DFT results

Task: estimate the DFT (PBEsol) result for Tc5W2Ge2 in I4/mmm, tetragonal.
Answer: D_calc 12.95 g/cm3, E_hull (compound itself excluded from the hull) 21 meV per atom and density of states at the Fermi level 0.58 per eV per atom

Task: estimate the DFT (r2SCAN) result for La2B8O15 in P2/c.
Answer: D_calc 4.62 g/cm3, E_hull (compound itself excluded from the hull) 10 meV per atom and cohesive energy of the solid 6.90 eV/atom

Q: What does DFT (r2SCAN) give for Ni2NbAl in Fm-3m?
A: The D_calc is 7.50 g/cm3, the E_hull (compound itself excluded from the hull) is 23 meV per atom, the cohesive energy of the solid is 5.27 eV/atom and the density of states at the Fermi level is 0.55 per eV per atom.

Q: What does DFT (r2SCAN) give for Ba2SiSb4 in I-42d, tetragonal?
A: The D_calc is 5.13 g/cm3, the E_hull (compound itself excluded from the hull) is 81 meV per atom and the cohesive energy of the solid is 3.39 eV/atom.